DFT results

| compound | space group | method | V/N [Å^3/atom] |
|---|---|---|---|
| MgZnO2 | P3m1 | SevenNet-0 (machine-learned potential) | 12 |